DFT results

r2SCAN predicts that a substitutional sulfur impurity at the bromine site in Y3O4Br in #63 (substitution level 1/4) has a net spin magnetisation per cell of 1 μB and a highest spin moment of any atom of 0.774 μB.
PBEsol gives the (311) face of bcc Cr (slab thickness = 6.4 Å) a specific surface energy of 4.01 J/m². Experimentally, Cr (bcc, Im-3m) has a mean surface energy of 2.32 J/m² (best value, extrapolated to 0 K).
HSE06 gives a substitutional lead impurity at the gallium site (2-fold site) in ScNiGa4 in #11 (substitution level 1/16) a density of states within about 0.4 eV of the Fermi energy of 0.234 states/eV per atom.
r2SCAN gives a substitutional tantalum impurity at the zirconium site in YZr3N4 in #221 (substitution level 1/12) a substitution energy of 2.11 eV.
r2SCAN gives the (100) surface of Fe5Co4Ge in C2/m (11.5 Å film) a density of states within about 0.2 eV of the Fermi energy of 0.477 states/eV per atom, a degree of spin polarisation around E_F of -36.96 % and a highest spin moment of any atom of 3.179 μB.
r²SCAN+rVV10 predicts that a nanosheet of GeSbTe3 in #11 (N = 2 layers) has a calculated energy band gap of 0.00 eV.
r2SCAN gives NiYb in Pnma a volume per atom of 19.6 Å³ per atom.
PBEsol predicts that the (110) face of Mn3Fe3Ni4 in #123 (slab thickness = 5.2 Å) has a magnetic moment per atom of 2.15 μB/atom.